Calculated properties

[hybrid DFT (HSE06)] aluminum nitride, pair made of Zr substituting for Al and Zr substituting for Al, charge +1, spin 1/2, about Cs symmetry, nucleus: Al with 4 N at 1.85 to 1.90 Å, 3.25 Å from the atom with the most spin (remark: the isotropic part lacks core polarization): smallest-magnitude principal component of A(²⁷Al) = 9.11 MHz, intermediate-magnitude principal value of the ²⁷Al hyperfine tensor = 9.61 MHz, principal ²⁷Al hyperfine coupling of largest magnitude = 12.0 MHz
[hybrid DFT (HSE06)] alpha-alumina in R-3c, pair made of Ge substituting for Al and Ge substituting for Al, charge -1, spin 1/2, about C1 symmetry, nucleus: Al with 6 O at 1.82 to 1.99 Å, 2.85 Å from the atom with the most spin (remark: this charge is never the stable one; the isotropic part lacks core polarization): smallest-magnitude principal component of A(²⁷Al) = -3.81 MHz, intermediate-magnitude principal value of the ²⁷Al hyperfine tensor = -5.10 MHz, principal ²⁷Al hyperfine coupling of largest magnitude = -5.44 MHz